Q: What does HSE06 (relaxed in HSE06) + transition-state theory with r2SCAN prefactors give for H interstitial in amorphous In-Ga-Zn-O (In:Ga:Zn = 2:2:1) (168-atom supercell, sample 2) (remark: a learned potential made the glass; the activation energy is too high, to judge by measurements)?
A: The log10(D [cm²/s]) (q = +1, T = 100 °C) is -20.2, the log10(D [cm²/s]) (q = +1, T = 200 °C) is -16.2, the log10(D [cm²/s]) (q = +1, T = 300 °C) is -13.5 and the log10(D [cm²/s]) (q = +1, T = 400 °C) is -11.6.

Task: estimate the B3LYP-D4/C-PCM with no outer waters result for aqueous [Au(C6H5N3)(H2O)3]³⁺ (square planar, singlet, ligand bound by 1 ring N, protonated at ring N; ligand, in any protonation state: benzotriazole).
Answer: bond length r(O-H) at the H bearing the most positive charge 0.982 Å, ZPVE 497.0 kJ/mol and coordination number of Au 4

Task: estimate the r2SCAN+rVV10 result for an MFM capacitor at V = 0 (film: Pca21 Hf0.5Zr0.5O2 (001), both electrodes: Mo (110)) (8 cation monolayers of ordered alloy, misfit taken up by straining the bcc Mo, abrupt interfaces, no domain walls, 1/2 ML of N added at the top interface (ML = one per outermost cation), downward polarization referred to cubic fluorite) (remark: not checked against measurements).
Answer: E⊥ in the film (normal to the film plane, negative if opposing P) 0.0 MV/cm

Q: What does optB88-vdW//rev-vdW-DF2 give for cleavage of SiF2N(CH3)2* into N(CH3)2* and SiF2* on IrSi(011) terminated by Si (axis convention b < a < c) (remark: not checked against measurements)?
A: The reaction energy at infinite separation of the adsorbed species is 0.40 eV.

Q: What does r2SCAN give for an O atom (bonded to 4 Zn; 2.48 Å from the defect) at an O vacancy holding two H (charge +2; as one H on metal and a hydroxyl; the missing O was bonded to 1 In, 1 Ga and 2 Zn; nearest metals Ga at 1.7 Å, Zn at 2.1 Å, Zn at 2.3 Å, In at 2.8 Å and Ga at 3.5 Å) in amorphous InGaZnO_x (In/Ga/Zn molar ratio 1/3/2) (remark: such values missed their lab check; a learned potential made the glass)?
A: The ¹⁷O QCC (C_Q) is 3.07 MHz and the electric field gradient asymmetry parameter is 0.32.

Task: estimate the r2SCAN with HSE06 band edges result for a carbon substitutional (CSi) in elemental silicon (best-case growth conditions for incorporation, μ_C = -0.59 eV and μ_Si = 0 eV with the elemental standard states as zero) (remark: the defect may not keep this charge in a larger cell; not checked against measurements).
Answer: defect formation energy ΔHD,q (q = -1, EF = EV) 3.69 eV

Q: What does scalar-relativistic LDA give for a single gas-phase pair of neutral Hf atoms (lowest state found, impact parameter b = 0, vs. Ecm) (remark: not checked against measurements; lacks spin-orbit coupling, which matters here)?
A: The distance of closest approach r0 at E = 1 eV is 1.818 Å, the distance of closest approach r0 at E = 3 eV is 1.749 Å, the distance of closest approach r0 at E = 10 eV is 1.607 Å, the distance of closest approach r0 at E = 30 eV is 1.424 Å and the distance of closest approach r0 at E = 100 eV is 1.183 Å.

Q: What does PBEsol on rescaled r2SCAN geometries give for interstitial fluorine (F_i) in ScAl (Pm-3m) (at 1 bar F2, assuming no compound formation) (remark: not checked against measurements; beyond the dilute limit, so only a formal value)?
A: The common logarithm of the equilibrium F-to-host atom ratio in solid solution at 100 °C is 35.7, the common logarithm of the equilibrium F-to-host atom ratio in solid solution at 400 °C is 18.3 and the common logarithm of the equilibrium F-to-host atom ratio in solid solution at 800 °C is 10.3.

Task: estimate the scalar-relativistic r2SCAN result for an isolated pair of neutral Ti and Hf atoms (lowest electronic state found, the interaction energy over the bare nuclei's repulsion) (remark: not checked against measurements; r2SCAN's free Ti atom has a configuration that isn't the lowest in CCSD(T); lacks spin-orbit coupling, which matters here).
Answer: interatomic screening function at 1.6 Å separation 0.000315, interatomic screening function at 1.8 Å separation -1.17e-05 and interatomic screening function at 2 Å separation -0.000138

Q: What does LAK ΔSCF on r2SCAN geometries give for a Ga atom (neighbours O at 1.80, 1.86, 1.87 and 1.87 Å; nearest metal Ga at 2.99 Å; 2.43 Å from the defect) at interstitial H (charge +1; as a hydroxyl; nearest metals Ga at 2.4 Å, Ga at 2.4 Å, Ga at 2.7 Å, Ga at 2.7 Å and Ga at 2.7 Å) in amorphous-phase Ga2O3 (remark: not checked against measurements; a learned potential made the glass; without the cell's charged background, about 0.2 eV higher per unit of positive charge)?
A: The Ga 2p chemical shift in binding energy, referenced to the average of all Ga sites in the defect-free film is 0.21 eV.

Q: What does optB88-vdW//rev-vdW-DF2 give for surface decomposition of SiF3CH3* to SiF2CH3* + F* on the Si termination of tetragonal-phase MoSi2(112) (remark: not checked against measurements)?
A: The reaction energy at infinite separation of the adsorbed species is -0.75 eV.

Task: estimate the r2SCAN-D4//PBE0-D3(BJ) result for the gas-phase reaction FeBr2 → FeBr + Br (remark: a ground state's spin is unsure).
Answer: reaction enthalpy for bond cleavage at 298 K 408.9 kJ/mol

Task: estimate the ωB97M-V//ωB97X-D3(BJ) result for the gas-phase ion-pair formation e⁻ + Hacac → CH3C(CH)OH⁻ + CH3CO⁺ + e⁻ (parent molecule: acetylacetone (enol)) (remark: not checked against measurements).
Answer: 0 K thermochemical threshold energy 10.45 eV

Task: estimate the r2SCAN result for an extra K atom in amorphous silicon oxycarbide with 9% C and no H (charge +1, mean over cells) (remark: not checked against measurements; the glass is a bond-switching model; a lower path may be missing).
Answer: activation barrier for moving 10 Å from the ground-state site 0.45 eV

Q: What does ωB97M(2)//PBE0-D3(BJ) give for the gas-phase reaction AsH2(CF3) → AsH + CHF3 (remark: not checked against measurements)?
A: The reaction enthalpy change, ΔH_rxn (298 K) is 116.5 kJ/mol.

Task: estimate the RPBE//rev-vdW-DF2 result for the reaction AlBrI3* → AlI3* + Br* on Al-terminated Al3Ti(110).
Answer: transition-state energy relative to the adsorbed reactant 0.84 eV

Task: estimate the HSE06 ΔSCF on r2SCAN+rVV10 geometries result for an O atom (in C8H10O2Ru; bonded to C; one of 2 alike) of the adsorbed product of the step Ru(dmbd)(CO)3 → Ru(dmbd)(CO)2* + CO (dmbd = 2,3-dimethylbutadiene) on hydroxylated α-Al2O3(0001) surface with 15.3 bridging OH groups per nm² (adsorbate coverage of 0.73 per nm²) (remark: its lab check passed, but had no case like this; the product may have lower forms).
Answer: O 1s BE (vs. E_vac of the adsorbate-free surface, one-point calibration to experiment) 537.79 eV and O 1s CLS relative to the substrate component 3.63 eV

Q: What does r2SCAN give for O interstitial near the amorphous HfO2/amorphous InGaZn4O7 interface (depth 7.1 Å in a-InGaZn4O7 from interface 1, coordination: 1 In + 1 O + 1 Zn (q = 0), 1 Ga + 1 In + 1 Zn (q = -2)) (remark: one site in one model; the defect moves or rebonds away from this site; not converged with the cell's size; the same calculation in HSE06 missed its lab check)?
A: The spacing of the (q/q−1) and (q+1/q) charge transition levels, U_eff = ε(q/q−1) − ε(q+1/q), at q = -1 is -0.40 eV.

Q: What does transition-state theory on rev-vdW-DF2//r2SCAN+rVV10 give for the reaction MoCl5 → MoCl4* + Cl* at a full inhibitor layer of pivalic acid (bound by tBuCOOH → C5H9O* + O* + ½ H2; 2.6 per nm²), less one molecule per cell, on clean Mo(110) surface (in-plane cell area 1.54 nm², pressure of the gas 10 Pa) (remark: not checked against measurements; an upper limit; its electronic state is in doubt; with estimated vibrations)?
A: The log10 of the site-normalized net reaction rate in s⁻¹ at 250 °C, with competing channels neglected is 4.1, the log10 of the site-normalized net reaction rate in s⁻¹ at 400 °C, with competing channels neglected is 4.1 and the log10 of the site-normalized net reaction rate in s⁻¹ at 550 °C, with competing channels neglected is 4.0.

Task: estimate the PBE0-D3(BJ)/SMD//B3LYP-D4 with 12 explicit outer waters result for the reaction [TiO(H2O)5]²⁺ + NH2OH ⇌ [Ti(NH2O)(OH)(H2O)4]²⁺ + H2O in aqueous solution (ligand, in any protonation state: hydroxylamine) (remark: not checked against measurements, and ωB97M-V/SMD's mean absolute error on binding constants is 1.8 log units).
Answer: log Keq at 25 °C 6.7

Task: estimate the optB88-vdW//rev-vdW-DF2 result for the reaction CHCH(O)CHC* + O* → CCHCH(C)O* + OH* on Ir(111) (remark: the same calculation in rev-vdW-DF2 missed its lab check; a much lower path may exist).
Answer: Ea relative to separately adsorbed reactants 1.55 eV

Task: estimate the rev-vdW-DF2 result for F–P bond scission of PF* to F* + P* over the Si termination of CoSi2(111) (remark: this method missed its lab check).
Answer: transition-state energy relative to the adsorbed reactant 0.34 eV

Task: estimate the HSE06 result for Mn on Hf's site in monoclinic HfO2 (P21/c) (charge -2, spin 5/2, about C1 symmetry, nucleus: O with 2 Hf at 1.98 to 1.99 Å and 1 Mn at 2.24 Å, 2.24 Å from the atom with the most spin) (remark: the sign means little, as η is near 1).
Answer: ¹⁷O quadrupolar coupling constant CQ 0.65 MHz and asymmetry parameter η 0.96

Task: estimate the PBEsol result for diffusion of the Cu self-interstitial along the metastable form of the coincidence interface of Al-terminated θ-CuAl2(001) with Ta-terminated WC-type TaN(0001) (coincidence-site match of 3:15 surface cells, θ = 15°, TaN strain 0.1%, -3.7%) (remark: the same calculation in r2SCAN missed its lab check; an idealized interface; may depend on the cell's width; the clean interface may be only metastable).
Answer: migration barrier along [010] 0.66 eV, migration barrier along [-100] 0.66 eV, excess migration barrier over bulk for the easiest direction -0.01 eV and migration barrier in the easiest direction minus the bulk's, plus the segregation energy -1.07 eV